{"formula": "low quartz (SiO2)", "case": "(0001)-oriented surface, 5.5-Å-thick slab", "xc": "revPBE", "remark": "doubtful: it includes the strain energy of another functional's geometry", "surface energy [J/m²]": 2.09, "measured": "SiO2 (quartz, P3121): mean surface energy = 0.78 J/m² (powder)"}
{"formula": "Sn2CGe (11-20)", "sg": "R3m, no. 160", "case": "3.9-Å-thick slab", "xc": "PET-MAD-S 1.6 (machine-learned potential)", "surface energy [J/m²]": 0.57}
{"formula": "CaMnSi (100)", "sg": "P4/nmm, no. 129", "case": "7.8-Å-thick slab", "xc": "LDA", "remark": "doubtful: it includes the strain energy of another functional's geometry", "surface energy [J/m²]": 1.38}
{"formula": "VSb2 (101)", "sg": "I4/mcm, no. 140", "case": "6.3-Å-thick slab", "xc": "PBEsol", "surface energy [J/m²]": 0.92}
{"formula": "YCu (110)", "sg": "Pm-3m, no. 221", "case": "12.1-Å-thick slab", "xc": "r2SCAN", "surface energy [J/m²]": 1.20}
{"formula": "AgCoO2 (11-20)", "sg": "R-3m, no. 166", "case": "8.5-Å-thick slab", "xc": "LDA", "remark": "doubtful: it includes the strain energy of another functional's geometry", "surface energy [J/m²]": 1.80}
{"formula": "trigonal Te (0001)", "case": "11.9-Å-thick slab", "xc": "r2SCAN+rVV10", "remark": "doubtful: it includes the strain energy of another functional's geometry", "surface energy [J/m²]": 0.40}
{"formula": "Ag (110)", "case": "8.8-Å-thick slab", "xc": "EAM (force field)", "surface energy [J/m²]": 1.02, "measured": "Ag (Fm-3m): mean surface energy = 1.14 J/m² (crystal-vapor)"}
{"formula": "Ni2GeSi", "sg": "Pmc21", "case": "(010) surface, 17.2 Å film", "xc": "LDA", "remark": "doubtful: it includes the strain energy of another functional's geometry", "surface energy [J/m²]": 2.44}
{"formula": "Fe (001)", "sg": "Fm-3m, no. 225", "case": "9.1-Å-thick slab", "xc": "PBE", "remark": "doubtful: it includes the strain energy of another functional's geometry", "surface energy [J/m²]": 1.88, "measured": "Fe (Im-3m): mean surface energy = 2 J/m²"}
{"formula": "PtAuSn8", "sg": "C222", "case": "(010) surface, 11.8 Å film", "xc": "PBE", "surface energy [J/m²]": 0.31}
{"formula": "Fe4Co (001)", "sg": "I4/mmm, no. 139", "case": "14.1-Å-thick slab", "xc": "PBEsol", "surface energy [J/m²]": 3.07}